Calculated properties

Formula & Space group & System & Functional & Remark & Result \\
\hline
TiNbSi$_{4}$ & Amm2, no. 38 & - & vdW-DF-cx & - & DOS near E$_{F}$ (about ±0.4 eV) 0.410 states/eV per atom \\
IrPt$_{3}$Ge$_{2}$Si$_{2}$ & Pm, no. 6 & As dopant on a Ge site (AsGe) (next to 2 Ge, 1 Ir and 5 Pt), 25% As-doped & PBEsol & - & DOS near E$_{F}$ (about ±0.4 eV) 0.305 states/eV per atom \\
In$_{2}$GaAs$_{2}$Sb & P3m1, no. 156 & Sn dopant on an In site (SnIn) (next to 4 As), 12.5% Sn-doped & PBEsol & - & DOS near E$_{F}$ (about ±0.4 eV) 0.144 states/eV per atom \\
yttrium monoselenide & I4/mmm, no. 139 & biaxially strained by -2.4% in the (001) plane & r2SCAN & - & DOS near E$_{F}$ (about ±0.4 eV) 0.457 states/eV per atom \\
Zr$_{3}$WTiC$_{5}$ & R3m, no. 160 & - & rev-vdW-DF2 & - & DOS near E$_{F}$ (about ±0.4 eV) 0.249 states/eV per atom \\
ordered Zr$_{0.5}$Ti$_{0.5}$N & P$\bar{6}$m2, no. 187 & - & PBEsol & - & DOS near E$_{F}$ (about ±0.4 eV) 0.291 states/eV per atom \\
ordered Sn$_{0.3}$Si$_{0.2}$Ge$_{0.5}$ & R3m, no. 160 & As dopant on a Ge site (AsGe) (site 2 of 5), 20% As-doped & LAK & doubtful & DOS near E$_{F}$ (about ±0.4 eV) 0.152 states/eV per atom \\
HfZr3NbN5 & Cm & - & LAK & - & DOS near E$_{F}$ (about ±0.4 eV) 0.317 states/eV per atom \\
bcc tin & - & - & PBEsol & doubtful & DOS near E$_{F}$ (about ±0.4 eV) 0.530 states/eV per atom \\
Re2CrMoO12 & I4/mmm & - & PBEsol & - & DOS near E$_{F}$ (about ±0.4 eV) 0.240 states/eV per atom; isotropic shear modulus μ (Hill approximation) 116.5 GPa; modulus of elasticity (Hill average) 299.3 GPa; frequency of the highest optical mode at Γ in the computed cell 1047 cm⁻¹; ν (Hill average) 0.284; longitudinal wave speed c$_{L}$ in a polycrystal 8.195 km s⁻¹ \\
YAuSn & P6$_{3}$mc, no. 186 & - & LDA & - & DOS near E$_{F}$ (about ±0.4 eV) 0.229 states/eV per atom \\
TiW2VO8 & Cm & - & PBEsol & - & DOS near E$_{F}$ (about ±0.4 eV) 0.340 states/eV per atom; degree of spin polarisation around E$_{F}$ 14.60 %; maximum atom-resolved spin moment 0.671 Bohr magnetons \\
ZrCuSiAs & P4/nmm & neutral Cu-on-Si antisite, 32-atom cell & PBE & - & DOS near E$_{F}$ (about ±0.4 eV) 0.242 states/eV per atom \\
ordered Si$_{0.5}$Sn$_{0.5}$ & R$\bar{3}$m, no. 166 & - & RPBE & doubtful & DOS near E$_{F}$ (about ±0.4 eV) 0.221 states/eV per atom \\
Ti$_{2}$NbN$_{3}$ & I4/mmm, no. 139 & neutral vacant Nb site (VNb), 30-atom host supercell & LDA & - & DOS near E$_{F}$ (about ±0.4 eV) 0.397 states/eV per atom \\
MnP-type NiSi & Pnma & Al substituting for Si, 1 in 16 & LDA & - & DOS near E$_{F}$ (about ±0.4 eV) 0.285 states/eV per atom \\
tantalum hemicarbide & I4/mcm, no. 140 & - & optB88-vdW & - & DOS near E$_{F}$ (about ±0.4 eV) 0.470 states/eV per atom \\
bismuth oxytelluride & I4/mmm, no. 139 & neutral Te antisite on the Bi site (TeBi), 25-atom host supercell & LDA & - & DOS near E$_{F}$ (about ±0.4 eV) 0.117 states/eV per atom \\
Ag$_{3}$Pb$_{3}$AuSb & Pmm2, no. 25 & Bi dopant on a Sb site (BiSb), 1/4 substitution & PBEsol & - & DOS near E$_{F}$ (about ±0.4 eV) 0.407 states/eV per atom \\
PbSiGe$_{2}$ & R3m, no. 160 & neutral interstitial Ge ($\mathrm{Ge_{i}}$), 28-atom host supercell & LDA & - & DOS near E$_{F}$ (about ±0.4 eV) 0.249 states/eV per atom \\
TaMoS2Te2 & P-6m2 & Br substituting for Te, 1 in 8 & PBE+D3(BJ) & - & DOS near E$_{F}$ (about ±0.4 eV) 0.435 states/eV per atom \\
Co$_{2}$Pt$_{3}$CuAl$_{6}$ & Pmm2, no. 25 & - & r2SCAN & - & DOS near E$_{F}$ (about ±0.4 eV) 0.327 states/eV per atom \\
Al$_{2}$NP & R$\bar{3}$m, no. 166 & C dopant on a N site (CN), 14.3% C-doped & r2SCAN+D4 & - & DOS near E$_{F}$ (about ±0.4 eV) 0.148 states/eV per atom \\
TaNbW$_{2}$S$_{4}$Se$_{4}$ & P$\bar{6}$m2, no. 187 & - & LDA & - & DOS near E$_{F}$ (about ±0.4 eV) 0.405 states/eV per atom \\